Task: estimate the TASK result for O interstitial near the amorphous Al2O3/amorphous InGaZnO4 interface (d = 6.0 Å from interface 2 into the a-InGaZnO4, bonded to 2 O (charge +2), bonded to 1 Ga, 3 In and 1 Zn (charge -2)) (remark: one site in one model; the glass itself may hold the carrier; includes a wider rearrangement of the stack; the defect moves or rebonds away from this site; not converged with the cell's size; the same calculation in HSE06 missed its lab check).
Answer: +2/0 trap level above the valence band edge of amorphous InGaZnO4 0.02 eV and 0/-2 trap level above the valence band edge of amorphous InGaZnO4 0.81 eV

Task: estimate the r2SCAN result for O vacancy in the vicinity of the a-InGaZnO4/a-SiO2 interface (model no. 2) (at a depth of 0.4 Å in amorphous SiO2 from interface 1) (remark: one site in one model; a metastable level in HSE06; includes a wider rearrangement of the stack; the same calculation in HSE06 missed its lab check).
Answer: +1/0 trap level above the valence band edge of amorphous InGaZnO4 0.59 eV

Task: estimate the HSE06 result for O interstitial near the amorphous HfO2/amorphous InGaZnO4 interface (depth 0.7 Å in amorphous InGaZnO4 measured from interface 1, bonds to 1 In and 1 O in the +1 charge state and to 1 Ga, 1 In and 1 Zn in the -2 state) (remark: one site in one model; the glass itself may hold the carrier; includes a wider rearrangement of the stack; the defect moves or rebonds away from this site; not converged with the cell's size; its depth differs with its charge; this method missed its lab check).
Answer: 0/-2 trap level above the valence band edge of amorphous InGaZnO4 2.36 eV, trap depth below the conduction band of amorphous InGaZnO4, 0/-2 transition 0.26 eV, 0/-2 trap level above the valence band edge of amorphous HfO2 2.10 eV and trap depth below the conduction band of amorphous HfO2, 0/-2 transition 3.45 eV